First-principles data

According to LDA, HfNi2Si2 (space group I4/mmm) has a heat of formation of -0.8 eV per atom. At the HSE06 level, GaAl$_{4}$PAs$_{4}$ (space group Imm2, #44) shows a heat of formation of -0.6 eV per atom. According to PET-OMAD-S (machine-learned potential), Ba$_{2}$SrMg$_{2}$As$_{4}$ (space group C2/m, #12) has a heat of formation of -1.0 eV per atom. At the r²SCAN+SOC level, Mg$_{4}$PdAg (space group P4/mmm, #123) shows a heat of formation of -0.3 eV per atom. According to PBEsol, CaGa2As2O7 (space group R32) has a heat of formation of -1.9 eV per atom. At the r2SCAN level, PbCd$_{4}$Se$_{5}$ (space group I-4, #82) shows a heat of formation of -0.7 eV per atom. According to PBEsol, Co2Pt2CuAl (space group P4mm) has a heat of formation of -0.2 eV per atom. According to HSE06, ruthenium sesquisilicide (space group I4/mmm, #139) has a heat of formation of -0.5 eV per atom.